## GeSi5 in Imm2, +3% uniaxial strain along [001], other dimensions held
PBEsol results
strain-induced change in total energy: 8.403 meV per atom
uniaxial normal stress (compression negative): 4.369 GPa

## delafossite CuAlO2 in R-3m, +1% biaxial strain in the (10-10) plane
PET-OMat-S+D3(BJ) (machine-learned potential) results
strain-induced change in total energy: 2.946 meV per atom
⟨σ∥⟩ (tension positive): 4.615 GPa

## MgHg2Zn3Te6 in P3m1, -3.6% uniaxial strain along [0001]
PET-OMAD-S+D3(BJ) (machine-learned potential) results
strain-induced change in total energy: 8.380 meV per atom
uniaxial normal stress (compression negative): -2.462 GPa

## wurtzite InP in P63mc, no. 186, (11-20) plane strained biaxially by -0.8%
CHGNet 0.3.0 (machine-learned potential) results
strain-induced change in total energy: 0.377 meV per atom
⟨σ∥⟩ (tension positive): -0.203 GPa

## orthorhombic Sc9Hf2Zr in Immm, no. 71, uniaxial strain ε = -1.5% along [010]
SevenNet-0 (machine-learned potential) results
strain-induced change in total energy: 0.809 meV per atom
uniaxial normal stress (compression negative): -0.707 GPa

## trigonal LiNbO3, uniaxial strain ε = +1.2% along [0001]
PBEsol results
strain-induced change in total energy: 0.923 meV per atom
uniaxial normal stress (compression negative): 2.356 GPa

## thortveitite-type Sc2Ge2O7 in C2/m, +1.5% biaxial strain in the (100) plane, other dimensions held
PBEsol results
strain-induced change in total energy: 5.344 meV per atom
⟨σ∥⟩ (tension positive): 4.487 GPa

## rhombohedral Sc2SbAsO6 in R3m, no. 160, (10-10) plane strained biaxially by +1.6%
r2SCAN results
strain-induced change in total energy: 3.007 meV per atom
⟨σ∥⟩ (tension positive): 2.030 GPa

## Si in Ia-3, -1% biaxial strain in the (001) plane
r2SCAN results
strain-induced change in total energy: 2.615 meV per atom
⟨σ∥⟩ (tension positive): -2.333 GPa

## rhombohedral ordered Ba0.5Sr0.5Te in R-3m, no. 166, uniaxial strain ε = -1.5% along [11-20]
PBEsol+D3 results
strain-induced change in total energy: 1.001 meV per atom
uniaxial normal stress (compression negative): -0.612 GPa

## rock-salt MgSe in Fm-3m, -2.25% uniaxial strain along [111], other dimensions held
PBEsol+D3 results
strain-induced change in total energy: 4.353 meV per atom
uniaxial normal stress (compression negative): -3.045 GPa

## monoclinic Na2Li2SnO4 in C2/m, no. 12, uniaxial strain ε = -1.5% along [100]
r2SCAN results
strain-induced change in total energy: 0.939 meV per atom
uniaxial normal stress (compression negative): -1.674 GPa

## rhombohedral ordered Hg0.25Zn0.75Se0.5Te0.5 in R3m, no. 160, uniaxial strain ε = -1% along [1-100]
MACE-MPA-0 (machine-learned potential) results
strain-induced change in total energy: 0.431 meV per atom
uniaxial normal stress (compression negative): -0.482 GPa

## tetragonal NbAs in I41md, no. 109, (110) plane strained biaxially by +2%
HISS results
strain-induced change in total energy: 17.95 meV per atom
⟨σ∥⟩ (tension positive): 8.030 GPa

## monoclinic RbSiH2 in C2, no. 5, +2% equibiaxial strain in (100), other strain components zero
r2SCAN results
strain-induced change in total energy: 1.475 meV per atom
⟨σ∥⟩ (tension positive): 0.469 GPa

## rhombohedral K2ZnGeCl6 in R3, no. 146, (10-10) plane strained biaxially by +1.5%
PET-OMAD-S (machine-learned potential) results
strain-induced change in total energy: 0.405 meV per atom
⟨σ∥⟩ (tension positive): 0.169 GPa

## rhombohedral PdNiF6 in R-3, no. 148, under +0.75% shear between [0001] and [11-20]
MACE-MPA-0 (machine-learned potential) results
strain-induced change in total energy: 0.112 meV per atom
shear stress: 0.368 GPa

## BeGaAlTe4 in I-4, +0.8% biaxial strain in the (001) plane
PET-MAD-S 1.6+D3(BJ) (machine-learned potential) results
strain-induced change in total energy: 0.735 meV per atom
⟨σ∥⟩ (tension positive): 0.508 GPa

## In5P4Sb in Cm, +3% uniaxial strain along [100], other dimensions held
PET-OMAD-S+D3(BJ) (machine-learned potential) results
strain-induced change in total energy: 7.786 meV per atom
uniaxial normal stress (compression negative): 3.140 GPa

## MgGa2Se2Te2 in C2, -1% biaxial strain in the (100) plane
BEEF-vdW results
strain-induced change in total energy: 0.968 meV per atom
⟨σ∥⟩ (tension positive): -0.472 GPa

## tetragonal AcZn2VN4 in I-42m, no. 121, uniaxial strain ε = -2% along [001]
r2SCAN results
strain-induced change in total energy: 1.465 meV per atom
uniaxial normal stress (compression negative): -1.833 GPa

## orthorhombic GeSi2 in Imma, no. 74, (001) plane strained biaxially by -3%
LDA results
strain-induced change in total energy: 20.02 meV per atom
⟨σ∥⟩ (tension positive): -5.387 GPa

## anatase-type ZrO2 in I41/amd, +2.4% biaxial strain in the (110) plane
r2SCAN results
strain-induced change in total energy: 8.777 meV per atom
⟨σ∥⟩ (tension positive): 4.185 GPa

## InAlSb2 in P-4m2, +1% biaxial strain in the (001) plane
PBEsol+SOC results
strain-induced change in total energy: 1.323 meV per atom
⟨σ∥⟩ (tension positive): 0.662 GPa

## rhombohedral ordered Ge0.3Si0.7 in R3m, no. 160, +1.5% equibiaxial strain in (0001), other strain components zero
AM05 results
strain-induced change in total energy: 6.161 meV per atom
⟨σ∥⟩ (tension positive): 3.064 GPa

## rhombohedral Ba3Sb2O8 in R-3m, no. 166, (0001) plane strained biaxially by -1.2%
PBEsol+D3 results
strain-induced change in total energy: 1.805 meV per atom
⟨σ∥⟩ (tension positive): -1.466 GPa

## tetragonal Cs4RbCuO2Te in P4/mmm, no. 123, under +3.38% shear between [110] and [001]
PBEsol results
strain-induced change in total energy: 0.620 meV per atom
shear stress: 0.167 GPa

## AlBiO3 in C2/m, -1% biaxial strain in the (001) plane
r2SCAN+D4 results
strain-induced change in total energy: 1.219 meV per atom
⟨σ∥⟩ (tension positive): -1.601 GPa

## rhombohedral ordered Ca2AsBr0.5I0.5 in R-3m, no. 166, under +3% shear between [11-20] and [1-100]
LDA results
strain-induced change in total energy: 2.203 meV per atom
shear stress: 0.849 GPa

## rhombohedral Y2Sc2AlN5 in R3m, no. 160, uniaxial strain ε = +2% along [1-100]
PBEsol results
strain-induced change in total energy: 4.053 meV per atom
uniaxial normal stress (compression negative): 5.371 GPa

## orthorhombic ordered AlP0.75Sb0.25 in Amm2, no. 38, uniaxial strain ε = -1.2% along [100]
r2SCAN results
strain-induced change in total energy: 1.266 meV per atom
uniaxial normal stress (compression negative): -1.500 GPa

## tetragonal HfO2 in P42/nmc, no. 137, (100) plane strained biaxially by -2.4%
PBEsol results
strain-induced change in total energy: 13.03 meV per atom
⟨σ∥⟩ (tension positive): -8.315 GPa